Q: What does r²SCAN give for Cu3La2Pt (No. 25)?
A: The mean Bader charge on lanthanum atoms is 1.53 e, the mean Bader charge on platinum atoms is -1.38 e and the mean Bader charge on copper atoms is -0.56 e.

Q: What does r²SCAN give for monoclinic N3Na?
A: The r2SCAN gap without SOC is 4.49 eV.

Q: What does r²SCAN+rVV10 give for As2BCs2Rb (No. 15)?
A: The effective hole mass along a direction tilted 10° from the normal to the a–b plane is 2.2 m0, the mh* (∥ b) is 3.0 m0 and the hole eff. mass (10° from a) is 5.0 m0.

Task: estimate the r²SCAN result for Al4MgS7 (No. 31).
Answer: cell volume per atom 23.8 Å3/atom

Q: What does r²SCAN give for CaPd2Si4Y (No. 38)?
A: The K0 is 109 GPa.

Q: What does r²SCAN give for O8SiSn6 (No. 186)?
A: The conduction-band effective mass parallel to the ab plane is 0.46 m0 and the electron m* (∥ c) is 0.55 m0.

Task: estimate the r²SCAN result for Au5Pt4 (No. 139).
Answer: average Bader volume of Pt 16.4 Å³ and average Bader volume of Au 16.5 Å³

Q: What does r²SCAN+rVV10 give for C12H8N2O6S (No. 4)?
A: The E_hull is 492 meV per atom, the E_coh per atom is 4.99 eV atom⁻¹ and the mass per unit volume is 1.72 g/cc.

Task: estimate the r²SCAN result for ordered Zr0.5Ti0.5Rh (No. 63).
Answer: cell volume per atom 16.5 Å3/atom

Task: estimate the r²SCAN+U result for MnO12P3TiZn (No. 9).
Answer: theoretical lowest direct bandgap 1.19 eV

Task: estimate the r²SCAN result for Ag3In2Ga2 (C2/m).
Answer: cell volume per atom 20.1 Å3/atom

Q: What does r²SCAN give for CuGa3Y4 (No. 123)?
A: The Y-4d N(EF) per eV per Y atom is 0.91, the Cu-3d N(EF) per eV per Cu atom is 0.15, the Ga-4s N(EF) per eV per Ga atom is 0.026 and the Ga-4p N(EF) per eV per Ga atom is 0.21.

Task: estimate the r²SCAN result for P3SZr2 (No. 99) (remark: metallic, and in good metals electrons carry most of the heat).
Answer: ratio of bulk modulus to shear modulus 1.76, longitudinal wave velocity 6.85 km/s, speed of sound (transverse waves) 3.90 km/s, average elastic wave velocity vm 4.33 km/s, characteristic Debye temperature Θ 502 K and minimum phonon thermal conductivity 1.2 W/m-K

Task: estimate the r²SCAN result for Zn4GaAl7 (P-3m1).
Answer: 3p orbital population per Al atom (occupied states) 2.4 and occupied Al 3p band center relative to the Fermi level -4.60 eV

Task: estimate the r²SCAN+U+rVV10 result for Br6SnTlV (No. 149).
Answer: electron effective mass m* 7.10 m0

Task: estimate the r²SCAN+U result for Y3Al3Cr2O12 (Ia-3d).
Answer: average Bader volume of Y 11.8 Å³, average Bader volume of Al 3.6 Å³, average Bader volume of Cr 7.7 Å³ and average Bader volume of O 13.5 Å³

Task: estimate the r²SCAN result for NiPtRh (No. 8).
Answer: 44 component of the elastic stiffness tensor in Voigt notation 139 GPa, 55 component of the elastic stiffness tensor in Voigt notation 92.8 GPa, 66 component of the elastic stiffness tensor in Voigt notation 137 GPa, 15 component of the elastic stiffness tensor in Voigt notation 22.1 GPa, 25 component of the elastic stiffness tensor in Voigt notation 7.6 GPa and 35 component of the elastic stiffness tensor in Voigt notation -28.0 GPa

Task: estimate the r²SCAN result for InLaPt2Si (No. 129).
Answer: interband part of Im ε(ω) at a photon energy of 3 eV 8.5 and interband part of Im ε(ω) at a photon energy of 5 eV 8.9

Task: estimate the r²SCAN+rVV10 result for RhBi2 (Pnnm).
Answer: enthalpy of formation -0.22 eV atom⁻¹

Q: What does r²SCAN give for In5La4Rh2 (No. 10)?
A: The D(EF) is 0.59 per eV per atom.

Q: What does r²SCAN+U give for Ba2CrHfO6 (No. 139)?
A: The mean Bader charge on barium atoms is 1.57 e, the mean Bader charge on chromium atoms is 2.10 e, the mean Bader charge on hafnium atoms is 2.64 e and the mean Bader charge on oxygen atoms is -1.31 e.

Task: estimate the r²SCAN+rVV10 result for Bi3Sn (No. 166).
Answer: R(450 nm) 83 %, R(550 nm) 83 %, R(633 nm) 81 % and R(650 nm) 81 %

Q: What does r²SCAN give for B2Ca3Pt6Si (No. 166)?
A: The unscreened free-carrier plasma energy ħω_p is 4.22 eV, the minimum unscreened plasma energy over polarizations is 3.73 eV, the lowest plasmon frequency is 12.86 eV, the negative of the ratio of the real to the imaginary part of the permittivity at 633 nm is 0.48, the fraction of incident sunlight absorbed by an opaque specimen is 40 % and the visible light transmittance of a 10 nm film is 36 %.

Task: estimate the r²SCAN result for GeInO3 (No. 15).
Answer: electric field gradient Vzz at Ge -9.55 ×10²¹ V/m², ηQ(Ge) 0.32, size of the Ge NMR quadrupolar coupling CQ 45.3 MHz and highest nuclear quadrupole resonance frequency of germanium 7.48 MHz